Calculations on In4As3Sb (space group #38) (under biaxial strain of -3% in the (001) plane) with PBEsol+D3 yield a strain energy per atom of 12.17 meV per atom and a mean in-plane stress σ_∥ (positive = tensile) of -2.261 GPa.